Computed values

Within RPBE//rev-vdW-DF2, the reaction C2H4* + O* → CH2CH* + OH* on Ru(10-11) is found to have a reaction barrier referenced to the separately adsorbed reactants of 1.21 eV. Within r²SCAN+rVV10//rev-vdW-DF2, the reaction CHCCHCHCHO* + O* → CHCCHCHCO* + OH* on the Mo(110) surface (remark: the same calculation in rev-vdW-DF2 missed its lab check) is found to have a reaction barrier referenced to the separately adsorbed reactants of 1.51 eV.